According to r²SCAN, the (110) surface of SrS (space group Pm-3m) (ending in SrS over SrS, from the bulk band edges) has an electron affinity of 1.90 eV.
At the HSE level, the CuF₂O₃W(101̄) surface (space group No. 11) (outermost layer 2 F, subsurface W, from the bulk band edges) shows an electron affinity of 4.59 eV.
At the HSE level, a (102̄) slab of Na₂Si₂O₅ (sodium disilicate) (space group No. 14) (outermost layer Na, subsurface 2 O, from the bulk band edges) shows an electron affinity of 1.17 eV.
At the HSE level, the ordered GaSb₀.₂₅As₀.₇₅(110) surface (space group No. 215) (outermost layer Ga₂SbAs, subsurface Ga₂As₂, from the bulk band edges) shows an electron affinity of 4.28 eV.
At the HSE level, the CrGe₂S₁₄Y₆(011) surface (space group No. 1) (outermost layer S, subsurface S and Y, from the bulk band edges) shows an electron affinity of 3.41 eV.
At the r²SCAN+rVV10 level, the BeCd₃Se₄(210) surface (space group No. 215) (outermost layer a half layer of Cd, subsurface Se, from the bulk band edges) shows an electron affinity of 4.45 eV.
According to HSE, the In₇Se₁₀(112̄0) surface (space group No. 155) (outermost layer Se, subsurface 2 Se, from the bulk band edges) has an electron affinity of 4.31 eV.
At the HSE level, the brownmillerite In₂O₅Sr₂(110) surface (space group No. 46) (outermost layer a half layer of In, subsurface O, from the bulk band edges) shows an electron affinity of 2.04 eV.